Compound & Space group & System & Theory & Remark & Isotropic ¹¹⁵In hyperfine coupling a [MHz] & Axial ¹¹⁵In hyperfine coupling b (A∥ = a + 2b) [MHz] \\
\hline
bixbyite diindium trioxide & Ia-3 & Be(In), charge 0, spin 1/2, on the In site with 6 O at a mean 2.19 Å, about C1 symmetry, nucleus: In with 6 O at 2.11 to 2.25 Å, 2.25 Å from the atom with the most spin & DD-PBE0 on HSE06 geometries & a lower, rearranged state exists; the isotropic part lacks core polarization & -61.7 & -2.28 \\
zinc-blende InP & F-43m & Ga on P's site, charge -1, spin 1/2, about C1 symmetry, nucleus: In with 1 Ga at 2.53 Å and 3 P at 2.57 to 2.61 Å, 2.53 Å from the atom with the most spin & HSE06 & the isotropic part lacks core polarization & 58.6 & 13.6 \\